Calculated properties

| compound | symmetry | method | result |
|---|---|---|---|
| monoclinic ordered VSe$_{0.5}$S$_{1.5}$ | Pm | r2SCAN+rVV10 | orbital-resolved DOS at E$_{F}$ for V 3d (eV⁻¹ per V atom) 0.48; orbital-resolved DOS at E$_{F}$ for Se 4p (eV⁻¹ per Se atom) 0.17; orbital-resolved DOS at E$_{F}$ for S 3p (eV⁻¹ per S atom) 0.088 |
| KTl2InBr6 | R-3 | r2SCAN+rVV10 | electric field gradient V$_{zz}$ at In 0.129 ×10²¹ V/m²; electric field gradient asymmetry η at the indium nucleus 0.00; modulus of the indium nuclear quadrupole coupling e²Qq/h 2.42 MHz; highest-frequency In NQR line 0.403 MHz; electric field gradient V$_{zz}$ at Br 22.2 ×10²¹ V/m²; electric field gradient asymmetry η at the bromine nucleus 0.17 |